Calculated properties

formula	system	theory	calculated band gap [eV]	experiment
β-trisilicon tetranitride	initialized in the P63/m phase	PBE	4.25	Si3N4 (amorphous): band gap = 5.0 eV (298 K)